Q: What does DFT (PBEsol) give for cubic TiIrCu4 [F-43m, No. 216]?
A: The mean atomic volume is 12.3 Å^3/atom.

Task: estimate the r2SCAN meta-GGA result for orthorhombic MnPt5 [Cmmm, No. 65].
Answer: average DOS within approximately ±0.2 eV of the Fermi level 0.799 states/eV per atom, DOS spin polarization near E_F 19.99 % and largest single-site spin moment (m_max) 4.163 Bohr magnetons

Task: estimate the r2SCAN meta-GGA result for monoclinic NaTl2InBr4 [P2/m, No. 10].
Answer: theoretical band gap 1.79 eV

Q: What does HSE06 hybrid DFT give for rhombohedral MoGeO2 [R-3m, No. 166] (-3% [11-20] uniaxial strain, lateral dimensions fixed)?
A: The theoretical band gap is 0.00 eV.